Task: estimate the PBE result for Ba3Ta2O8 (space group R-3).
Answer: formation energy -3.0 eV per atom

Task: estimate the HSE06 result for Pb2CsF5 (space group P-3m1).
Answer: calculated band gap 5.1 eV

Task: estimate the r2SCAN+U result for Bi2CoFeO6 (space group I4mm).
Answer: magnetic moment 0.0 μB per atom

Q: What does r2SCAN+U give for InF3 (space group R-3c)?
A: The calculated least direct gap is 5.18 eV.
Measurements on InF3 (R-3c) find a band gap of 8.2 eV.

Q: What does PBE give for natisite-type TiNa2GeO5?
A: The formation energy is -2.2 eV per atom.

Q: What does PBE give for Rb2CuVSe4 (space group Fddd)?
A: The formation energy is -0.9 eV per atom.

Task: estimate the r2SCAN+rVV10 result for Mn7Sb2S10 (space group C2).
Answer: calculated least direct gap 1.07 eV

Q: What does r²SCAN give for LaAsP4 (space group P-1)?
A: The calculated band gap is 0.0 eV.

Task: estimate the DD-r2SCANH with spin-orbit coupling result for CaLuCuS3 (space group Cmcm).
Answer: calculated band gap 2.5 eV

Q: What does r2SCAN+rVV10 give for ReCs2Br6 (space group Fm-3m)?
A: The magnetic moment is 0.0 μB per atom.

Q: What does r²SCAN give for ullmannite-type IrSbSe?
A: The energy above competing phases is -120 meV/atom.

Q: What does derived from the RPA on formation and cohesion (on PBEsol's orbitals) give for Ruddlesden-Popper Ba2ZrO4 (space group I4/mmm)?
A: The formation energy per O atom by the RPA is -5.86 eV.

Q: What does r2SCAN+rVV10 give for ScAgP2S6 (space group P-31c)?
A: The magnetic moment is 0.0 μB per atom.

Q: What does r²SCAN give for Ac3Cu3Sb4 (space group I-43d)?
A: The volume is 26 Å³ per atom.

Q: What does PBE give for nickel trichloride (space group Fdd2)?
A: The volume is 23 Å³ per atom.

Q: What does PBE give for Mg2Hf3Ta2O13 (space group C2/m)?
A: The formation energy is -3.1 eV per atom.